* Rb₄Au₇Sn₂ [R3̄m], +2.25% (112̄0) biaxial strain: GGA-PBE computed electronic band gap 0.00 eV
* Mn2Fe2Co [Cm], +3.6% biaxial strain in the (001) plane: GGA-PBEsol (remark: doubtful) magnetic moment 0.31 Bohr magnetons per atom
* ordered Si₀.₅Ge₀.₅ [R3̄m]: LAK hole effective mass (harmonic mean over directions) 0.149 m_0
* Ta₃Ni₄ [R3̄]: r²SCAN formation energy -0.17 eV/atom
* KLiBi2O6 [R32]: MACE-MPA-0 (machine-learned potential) lowest q = 0 optical phonon frequency ν_opt (minus sign if imaginary) -166.9 cm⁻¹
* Cu₂Cd₃Sn₃O₈ [C2]: LDA (remark: doubtful: it includes the strain energy of another functional's geometry) formation energy -1.07 eV/atom
* CdFeO₂ [P4/mmm], keeping the CaFeO₂ lattice: GGA-PBEsol magnetic moment 0.75 Bohr magnetons per atom
* Ga₃AlP₃As [Cm], -1.5% (001) biaxial strain: PET-OMat-S (machine-learned potential) volume 21.1 A^3/atom
* CdCoSeTe [Cm]: PET-OMat-S (machine-learned potential) volume 28.0 A^3/atom
* CdSn₃O₄, two-dimensional structure, -2% in-plane uniaxial strain perpendicular to the shortest lattice vector: GGA-PBEsol (remark: doubtful) EA 2.84 eV
* NaLiAl₂O₄ [C2/m], +3.6% [001]/[010] shear strain: GGA-PBEsol total energy per atom referenced to zero strain 4.835 meV/atom, shear stress τ 4.862 GPa
* bismuth selenobromide [Pnma]: LDA (remark: doubtful) hole effective mass (harmonic mean over directions) 0.595 m_0